DFT results

## (0001) face of low quartz (α-SiO2), terminated by geminal silanols at 9.7 per nm², reacted Hf(NEtMe)4 (turned into C12H33HfN4 (with H from the slab, on O)), surface concentration Γ = 0.70 nm⁻²
r2SCAN on r2SCAN+rVV10 geometries results
remark: other products may be lower
E_vac(with adsorbate) − E_vac(without adsorbate): -0.57 eV

## amorphous InGaZnO4 with 6.9 OH groups/nm², intact adsorbed ZrCp(NMe2)3, surface concentration Γ = 0.86 nm⁻²
r2SCAN on r2SCAN+rVV10 geometries results
remark: one small patch, and a learned potential made the glass; the surface is metastable, as it has a lower form; at best metastable, as a reacted form is lower
E_vac(with adsorbate) − E_vac(without adsorbate): -0.88 eV

## β-Si3N4(0001) with 6.0 NH2 and 6.0 NH per nm², intact adsorbed NH, coverage 0.67 per nm²
r2SCAN on r2SCAN+rVV10 geometries results
remark: at best metastable, as a reacted form is lower
E_vac(with adsorbate) − E_vac(without adsorbate): 0.17 eV

## bare α-Al2O3(0001), reacted SiH3(NEt2) (split into C4H12NSi (on Al and O) and H (on Al)), coverage 0.73 per nm²
r2SCAN on r2SCAN+rVV10 geometries results
remark: other products may be lower
E_vac(with adsorbate) − E_vac(without adsorbate): -0.33 eV

## (10-10)-oriented AlN whose outermost Al atoms each carry one NH2 and whose outermost N atoms each carry one H, adsorbed product of the step N-H* + AlMe2Cl → N-AlMeCl* + CH4, surface concentration Γ = 1.08 nm⁻²
r2SCAN on r2SCAN+rVV10 geometries results
remark: the product may have lower forms
E_vac(with adsorbate) − E_vac(without adsorbate): 0.53 eV

## hydroxylated anatase TiO2(001), with 4.7 terminal OH per nm², adsorbed product of the step OH* + EtSH → SEt* + H2O, coverage 0.78 per nm²
r2SCAN on r2SCAN+rVV10 geometries results
remark: the real surface's full reconstruction is left out; the product may have lower forms
E_vac(with adsorbate) − E_vac(without adsorbate): -0.10 eV

## amorphous HfO2 with 6.7 OH groups/nm², reacted HF (split into F (on Hf) and H (on O)), surface concentration Γ = 0.84 nm⁻²
r2SCAN on r2SCAN+rVV10 geometries results
remark: one small patch, and a learned potential made the glass; other products may be lower
E_vac(with adsorbate) − E_vac(without adsorbate): -0.23 eV

## bare Si(100) in the p(2×2) buckled-dimer reconstruction, intact adsorbed MeSH, surface concentration Γ = 0.85 nm⁻²
r2SCAN on r2SCAN+rVV10 geometries results
remark: at best metastable, as a reacted form is lower
E_vac(with adsorbate) − E_vac(without adsorbate): -0.68 eV

## hydroxylated wurtzite ZnO(0001) with a bridging OH density of 5.6 × 10¹⁴ cm⁻², adsorbed product of the step O-ZnEt* + O3 → O-Zn(CH2CH2-OOOH)* (earlier: ZnEt2 binds at O-H and loses Et as C2H6), surface concentration Γ = 0.92 nm⁻²
r2SCAN on r2SCAN+rVV10 geometries results
remark: the slab has an unscreened polarization field; the product may have lower forms
E_vac(with adsorbate) − E_vac(without adsorbate): 1.03 eV

## clean (100) surface of MgO, reacted HCl (split into Cl (on Mg) and H (on O)), surface concentration Γ = 0.71 nm⁻²
r2SCAN on r2SCAN+rVV10 geometries results
remark: other products may be lower
E_vac(with adsorbate) − E_vac(without adsorbate): 0.87 eV

## bixbyite-phase Y2O3(111) after hydroxylation, with 3.1 OH/nm² in bridging positions, adsorbed product of the step O-H* + MoO2Cl2 → O-MoO2Cl* + HCl, surface concentration Γ = 0.52 nm⁻²
r2SCAN on r2SCAN+rVV10 geometries results
remark: the product may have lower forms
E_vac(with adsorbate) − E_vac(without adsorbate): 0.37 eV

## Si0.5Ge0.5(100)-(2×1), with one H on each dimer atom, reacted acetic acid (turned into C2H5O2 (with H from the slab, on Si)), coverage 0.82 per nm²
r2SCAN on r2SCAN+rVV10 geometries results
remark: one random arrangement of the alloy; other products may be lower
E_vac(with adsorbate) − E_vac(without adsorbate): -0.34 eV

## OH-terminated m-ZrO2(-111) (4.5 bridging OH nm⁻²), intact adsorbed RuO4, surface concentration Γ = 0.75 nm⁻²
r2SCAN on r2SCAN+rVV10 geometries results
remark: a bond of the surface opens
E_vac(with adsorbate) − E_vac(without adsorbate): 0.45 eV